DFT (PBEsol) gives NiAl6 (R-3m) a volume per atom of 15 A^3/atom.
DFT (PBE) predicts that Ta2WCN2 (Amm2, No. 38) has a volume per atom of 12 A^3/atom.
MACE-MPA-0 (machine-learned potential) predicts that L10 NiCu (P4/mmm) has a volume per atom of 11 A^3/atom.
PET-OMat-S (machine-learned potential) gives CdZn3Se4 (P-43m) a volume per atom of 25 A^3/atom.